DFT results

Calculations on a Si atom (in C2H7OSi; bonded to O and 2 C, and to O of the surface) of the adsorbed product of the step O-SiMe2(NMe2)* + H2O → O-SiMe2(OH)* + HNMe2 (earlier: SiMe2(NMe2)2 binds at O-H and loses NMe2 as HNMe2) on (101) surface of α-cristobalite SiO2 with a single-silanol density of 4.9 nm⁻² (coverage 0.61 per nm²) with r²SCAN on r²SCAN+rVV10 geometries (remark: the product may have lower forms) yield a Bader charge of Si (ground state) of 3.01 e, a Bader charge of Si (with the core hole, counting its charge) of 2.57 e and an adsorbate's gain of Bader electrons with the core hole (which overstates the charge transfer) of 0.21.